First-principles data

asymmetric 44.4° grain boundary (1 -11 5)/(-1 -1 1) (Σ21) in CsCl-type NiAl
functional: PBEsol
remark: not checked against measurements
γGB: 1.22 J m-2

Σ97 (5 5 12)[1-10] symmetric tilt grain boundary in bcc W
functional: PBEsol
remark: the same calculation in r2SCAN missed its lab check
γGB: 2.020 J m-2

(31-43) twin interface in MoP (WC type)
functional: PBEsol
remark: not checked against measurements
γGB: 1.790 J m-2

Σ5 (001) twist grain boundary in C11b WSi2
functional: r2SCAN
remark: not checked against measurements; a lower structure may exist
γGB: 2.5 J m-2
interface excess volume per area: 0.56 Å

Σ17 (223)[1-10] symmetric tilt grain boundary in rock-salt ZrN
functional: r2SCAN
remark: not checked against measurements
γGB: 1.982 J m-2
interface excess volume per area: 0.48 Å

the asymmetric 24° grain boundary (-2 -8 10 5)/(-11 5 6 3) in hcp Ru
functional: r2SCAN
remark: not checked against measurements
γGB: 2.03 J m-2

the Σ3 (55-7)/(-1-13)[1-10] asymmetric tilt grain boundary in fcc Rh
functional: PBEsol
remark: the same calculation in r2SCAN missed its lab check
γGB: 1.369 J m-2

(31-41) TB in hcp-Os
functional: r2SCAN
remark: this method missed its lab check
γGB: 2.504 J m-2
interface excess volume per area: 0.35 Å

the Σ3 (55-1)/(117)[1-10] asymmetric tilt grain boundary in fluorite CoSi2
functional: PBEsol
remark: not checked against measurements; may include another fault beside the boundary; a lower structure may exist; may depend on the cell's size
γGB: 1.111 J m-2

(22-41)[1-100] symmetric tilt grain boundary in AlB2-type TiB2
functional: PBEsol
remark: not checked against measurements
γGB: 2.813 J m-2

Σ9 (114)[1-10] symmetric tilt grain boundary in diamond-cubic Si
functional: HSE06
remark: not checked against measurements; a lower structure may exist; may depend on the cell's size
γGB: 0.426 J m-2

Σ17 (223)/[1-10] symmetric tilt GB in B1-TiN
functional: PBEsol
remark: not checked against measurements
γGB: 2.487 J m-2

Σ5 (310)[001] symmetric tilt grain boundary in diamond-cubic Ge
functional: r2SCAN
remark: not checked against measurements
γGB: 0.327 J m-2
grain-boundary free volume per unit area: 0.15 Å

the asymmetric 35.4° grain boundary (1 -4 1)/(-11 -4 5) (Σ27) in L12 Al3Li
functional: PBEsol
remark: not checked against measurements
γGB: 0.65 J m-2

Σ21 (111) twist grain boundary in diamond-cubic C
functional: HSE06
remark: not checked against measurements
γGB: 3.480 J m-2

(30-32) twin interface in TaN (WC type)
functional: RPBE
remark: not checked against measurements; a lower structure may exist
γGB: 2.081 J m-2

Σ5 (110)/(7-10)[001] asymmetric tilt grain boundary in bcc Nb
functional: PBEsol
remark: the same calculation in r2SCAN missed its lab check; may depend on the cell's size
γGB: 1.373 J m-2

Σ5 (110)/(7-10)[001] asymmetric tilt grain boundary in bcc Mo
functional: r2SCAN
remark: this method missed its lab check
γGB: 2.204 J m-2
interface excess volume per area: 0.24 Å

β-Ga2O3 (001) twin boundary
functional: RPA
remark: not checked against measurements; a coarse k-mesh
γGB: 0.970 J m-2

Σ43 (335)[1-10] symmetric tilt grain boundary in fcc Ag
functional: RPBE
remark: the same calculation in r2SCAN missed its lab check; a lower structure may exist; may depend on the cell's size
γGB: 0.307 J m-2

Σ21 (4-21)[11-2] symmetric tilt grain boundary in CsCl-type RhAl
functional: RPBE
remark: not checked against measurements
γGB: 1.442 J m-2

Σ37 (610)[001] symmetric tilt grain boundary in fcc Cu
functional: r2SCAN
remark: this method missed its lab check
γGB: 0.888 J m-2
interface excess volume per area: 0.17 Å

asymmetric 90° grain boundary (1 0 0)/(0 1 0) in δ-Ni2Si
functional: PBEsol
remark: not checked against measurements
γGB: 0.98 J m-2

asymmetric 48.2° grain boundary (5 -7 1)/(-1 -1 1) (Σ15) in L12 Al3Lu
functional: PBEsol
remark: not checked against measurements
γGB: 0.95 J m-2

Σ27 (552)[1-10] symmetric tilt grain boundary in CsCl-type RuAl
functional: PBEsol
remark: not checked against measurements
γGB: 1.707 J m-2

rutile SnO2 (301)[010] symmetric tilt grain boundary
functional: PBEsol
remark: not checked against measurements
γGB: 0.314 J m-2

Σ13(431)[-111] symmetric tilt GB in fcc Au
functional: RPBE
remark: the same calculation in r2SCAN missed its lab check; may depend on the cell's size
γGB: 0.343 J m-2

Σ37 (610)[001] symmetric tilt grain boundary in fcc Al
functional: r2SCAN
remark: this method missed its lab check
γGB: 0.658 J m-2
interface excess volume per area: 0.36 Å

(10-14) twin boundary in corundum Al2O3
functional: HSE06
remark: not checked against measurements
γGB: 1.942 J m-2

asymmetric 40.5° grain boundary (5 -14 3)/(-5 -13 6) (Σ23) in fcc Ir
functional: PBEsol
remark: not checked against measurements
γGB: 2.17 J m-2

the Σ75 (7-51)[11-2] symmetric tilt grain boundary in rock-salt TiC
functional: r2SCAN
remark: not checked against measurements
γGB: 2.368 J m-2
interface excess volume per area: 0.26 Å

(41-52) twin boundary in WC-type WC
functional: r2SCAN
remark: not checked against measurements
γGB: 3.919 J m-2
interface excess volume per area: 0.23 Å